| Formula | Space group | System | Theory | Remark | Result |
|---|---|---|---|---|---|
| CsTaP2O8 | C2/m, No. 12 | N incorporated on the O sublattice (site 2 of 3), on 1 of 24 sublattice sites | r²SCAN | - | total spin moment per cell 1 μ_B; largest on-site spin moment 0.551 μ_B |
| Mg2TaPd9 | P4/mmm, No. 123 | - | MACE-MPA-0 (machine-learned potential) | - | average volume per atom 15.8 A^3/atom |
| In3Ga5Te4Se4 | Pm | As substituting for Se (site 4 of 4), 1 in 8 | r²SCAN+D3(BJ) | - | computed maximum bandgap in the neighbourhood of the Fermi energy 0.459 eV; computed E_gap (HOMO-LUMO) 0.000 eV |
| Sr4Al2Ge2AsP | Pm, No. 6 | - | AM05 | doubtful: the gap is so narrow that the bands may be crossed or inverted | computed band gap Eg 0.14 eV |